| Formula | Case | Functional | Remark | Energy change on ligand uptake [eV] |
|---|---|---|---|---|
| (111) face of β-PbF2 | reaction Pb* + F* + HI(g) → PbI* + HF(g) at a top Pb atom (originally bonded to 7 F), surface area of 1.35 nm² per cell | HSE06-D3(BJ)//r²SCAN+rVV10 | not checked against measurements; may include a rearrangement of the surface | -0.69 |
| fluorinated α-Al2O3(0001), with 10.2 F per nm² | reaction Al* + F* + NH3(g) → Al(NH2)* + HF(g) at a top Al atom (originally bonded to 3 F and 3 O), in a rebuilt form of the surface, 1.37 nm² cell | HSE06-D3(BJ)//r²SCAN+rVV10 | not checked against measurements; the surface has many rebuilt forms, and lower ones may exist | -0.10 |